Calculated properties

DFT (PBEsol) run on tetragonal CuRuCaSi2 (space group I-4m2) finished: theoretical E_g = 0.00 eV
vdW-DF2 run on monoclinic AlBNP (space group C2/m), under 5 GPa finished: CBM effective mass = 0.64 m_0
DFT-LDA run on trigonal AgRbSiF6 (space group P312) finished: isotropic shear modulus μ (Hill approximation) = 6.38 GPa, Young's modulus (Voigt–Reuss–Hill average) = 18.05 GPa, elastic stiffness constant C11 = 72.48 GPa, elastic stiffness constant C12 = 67.21 GPa, elastic stiffness constant C13 = 25.52 GPa
PET-OMat-S (machine-learned potential) run on tetragonal Al3ZnPt4Ce2 (space group P-4m2) (remark: without LO-TO splitting) finished: highest-frequency Γ mode without LO–TO splitting = 364 cm-1
r2SCAN meta-GGA run on orthorhombic B3AlSb3As (space group Pmm2) (remark: doubtful: the gap is so narrow that the bands may be crossed or inverted) finished: theoretical E_g = 0.08 eV
PET-OMat-S (machine-learned potential) run on hexagonal WK2F6 (space group P-62m) (remark: without LO-TO splitting) finished: highest-frequency Γ mode without LO–TO splitting = 504 cm-1
DFT (PBEsol) run on Pt2NiAgCo8 (space group P2/m) finished: calculated density = 12.01 g/cc, mean NN distance = 2.456 angstrom, lattice constant a = 5.148 angstrom, b = 3.566 angstrom, cell parameter along the c axis = 8.144 angstrom, conventional unit-cell parameter β = 108.0 deg
HSE06+D3(BJ) run on orthorhombic titanium triselenide (space group Cmcm), biaxially strained by -2.4% in the (010) plane finished: theoretical E_g = 0.00 eV